Simulation summary

1. orthorhombic AmIBr (Pnma): r²SCAN+rVV10 magnetisation 0.87 T
2. orthorhombic FeNb₂B₂ (Cmmm): DFT (r2SCAN) magnetisation 0.43 T, spin polarisation at Fermi level -6 %
3. rhombohedral Ni₂S₃ (R3̄): DFT (r2SCAN) magnetisation 0.007 T, spin polarisation at Fermi level 51 %
4. rhombohedral ZrKTe₂ (R3m): r²SCAN+rVV10 magnetisation 0.015 T, spin polarisation at Fermi level 7 %